Calculations on an adlayer of atomic Cl on Si-terminated NbSi2(10-12) (1.53 nm² cell) with rev-vdW-DF2 (remark: the surface itself rearranges; may be far too high, as forms that rebuild the surface were set aside) yield a work function (12.4 per nm²) of 5.58 eV and a mean Bader charge per adsorbate (12.4 per nm²) of -0.65 e.